the reaction N2H4* → 2 NH2* on Ru(10-15) precovered with 0.6 cymene per nm², 1.69 nm² cell, cymene: p-cymene / optB88-vdW//rev-vdW-DF2 (remark: the same calculation in rev-vdW-DF2 missed its lab check on clean surfaces' barriers; the search may have missed a lower arrangement of the layer) / activation energy from the adsorbed reactant 0.41 eV / Ea,rev (from separately adsorbed products) 2.91 eV
the reaction Rh(EtCp)(cod)* → Rh(cyclo[CH2CH2CHCHCH2CHCHCH])(EtCp)* + H* on Rh(111) precovered with 10.2 H per nm², 1.57 nm² cell, cod: 1,5-cyclooctadiene / rev-vdW-DF2 (remark: this method missed its lab check on clean surfaces' barriers) / activation energy from the adsorbed reactant 0.56 eV / ΔΔE_TS (covered − clean, each vs. gas phase) 0.08 eV
dissociation of adsorbed Mo(N(CH3)2)4 into adsorbed Mo(N(CH3)2)3 and adsorbed N(CH3)2 on Mo(321) carrying 5.4 Si atoms per nm², cell cross-section 1.67 nm^2 / optB88-vdW//rev-vdW-DF2 (remark: the same calculation in rev-vdW-DF2 missed its lab check on clean surfaces' barriers; the barrier may be too high, as the path starts above the reactants' lowest state; only an estimate, as no saddle converged) / activation energy from the adsorbed reactant 0.77 eV / transition-state energy relative to the gas-phase reactant -0.65 eV
splitting of adsorbed IrF into iridium and fluorine adatoms on the (111) face of iridium already covered with 3.9 nitrogen atoms per square nanometer, cell cross-section 1.03 nm^2 / rev-vdW-DF2 (remark: this method missed its lab check on clean surfaces' barriers) / activation energy from the adsorbed reactant 1.47 eV / Ea,rev (from separately adsorbed products) 0.38 eV / ΔΔE_TS (covered − clean, each vs. gas phase) 0.76 eV
the reaction CHNC* → CH* + CN* on Co/Si-terminated CoSi2(110) / optB88-vdW//rev-vdW-DF2 (remark: the same calculation in rev-vdW-DF2 missed its lab check) / activation energy from the adsorbed reactant 1.08 eV